TASK on r2SCAN geometries run on GaN (P63mc) with Sn on 1.39% of the N sites (6.1×10²⁰ cm⁻³), periodic array of neutral dopants, at the undoped r2SCAN lattice, no spin-orbit coupling (remark: not checked against measurements) finished: hole–dopant scattering potential (rms matrix element × cell volume) for states 0.40 Å⁻¹ apart and 0.08 eV from the band edge = 67 eV Å³
HSE06 on r2SCAN geometries run on InP:Hg (F-43m, N_Hg = 6.1×10²⁰ cm⁻³, 3.12% of In sites), periodic array of neutral dopants, at the undoped r2SCAN+rVV10 lattice, no spin-orbit coupling (remark: not checked against measurements) finished: hole–dopant scattering potential (rms matrix element × cell volume) for states 0.53 Å⁻¹ apart and 0.23 eV from the band edge = 83 eV Å³